First-principles data

[HSE06+D3] orthorhombic AsPO4 [Pnma, No. 62]: net magnetic moment = 0.00 μB per atom
[PBEsol against the same mixture relaxed again] Sb(SH)S [Pnma], compare: mixture: energy in PBEsol above the mixture of its competing phases = -12 meV per atom